F/NH-terminated amorphous Si₃N₄ (4.3 F nm⁻², 4.3 NH nm⁻²), reaction N-H* + HfCl4 → N-HfCl3* + HCl, 1.16 nm² of surface per supercell by rev-vdW-DF2//r2SCAN+rVV10 (remark: r2SCAN+rVV10 missed its lab check on barriers; its edge-sharing tetrahedra may be unusually reactive; one patch of a glass that a learned potential made; the slab has a lower form) => ΔE‡ (from the adsorbed state) 1.12 eV, transition-state level, with the zero of energy at the separated reactants 0.32 eV
gas-phase dissociative ionization e⁻ + Ni(CO)2(thf) → Ni(CO)(thf) + CO⁺ + 2 e⁻, thf: tetrahydrofuran by B2GP-PLYP-D3(BJ)//ωB97X-D3(BJ) (remark: not checked against measurements) => 0 K thermochemical limit for the reaction 15.58 eV
B-Nb₂O₅ [C2/c], interstitial Na atom by r2SCAN with HSE06 band edges (remark: a lower state may be missing) => ZPL position for hole capture by a center of charge 0 3.85 eV, reorganisation energy λ for hole capture by a centre of charge 0 0.70 eV, average phonon energy ⟨ħω⟩ for hole trapping at a defect of charge 0 90 meV, lower bound to the Huang-Rhys S factor for hole capture at a centre in charge state 0 7.7, classical barrier ΔE_b for non-radiative hole capture in the 0 charge state 3.54 eV, PL band width W(300 K) for hole capture by the 0 state 0.61 eV
Y on Hf's site in a stack of amorphous HfO2 between Ru(0001) electrodes, 2.7 Å from the electrode's outer plane at interface 1, at a site bonded to 5 O + 3 Ru, 10.5×10¹³ per cm² by LAK (remark: one site in one model; far spins add noise; not checked against measurements) => formation energy at the electrode's Fermi level (against hcp Y and hcp Hf) -0.14 eV
single Ir adatom at a close-packed step on Ir(100) by transition-state theory on PBEsol with r2SCAN+rVV10's prefactor (remark: the same calculation in r2SCAN+rVV10 missed its lab check on barriers) => k_terrace per path for hopping (T = 25 °C) 4e-08 s⁻¹, k_terrace per path for hopping (T = 100 °C) 0.00036 s⁻¹, k_terrace per path for hopping (T = 250 °C) 11 s⁻¹, k_terrace per path for hopping (T = 400 °C) 3600 s⁻¹
bare C54-TiSi2(001), MoO2Cl2 adsorbed on a full inhibitor layer of aniline (bound by aniline → C6H6N* + H*; 4.5 per nm²), less one molecule per cell,, 1.57 nm² cell, gas at 10 Pa by transition-state theory on rev-vdW-DF2//r2SCAN+rVV10 (remark: not checked against measurements; the slab has a lower form; with estimated vibrations) => log10(θ) at adsorption-desorption equilibrium for the intact molecule, 400 °C, reactions ignored -8.1
atomic Cl adsorbed on Rh(211) by detailed balance with unit sticking on rev-vdW-DF2 (remark: this method missed its lab check on binding energies) => log10 of the thermal desorption rate constant k_des in s⁻¹ at 200 °C -26.7, log10 of the thermal desorption rate constant k_des in s⁻¹ at 300 °C -19.5, log10 of the thermal desorption rate constant k_des in s⁻¹ at 400 °C -14.5
HCl adsorbed on bare θ-TaN(0001), ending in Ta, coverage 1.12 per nm², reacted: split into Cl (on Ta) and H (on Ta), 1 Cl-H bond opened by vdW-DF2 (remark: the same calculation in r2SCAN+rVV10 missed its lab check; the surface is metastable, as it has a lower form; other products may be lower) => energy of reactive adsorption from the gas phase, negative for exothermic adsorption -3.59 eV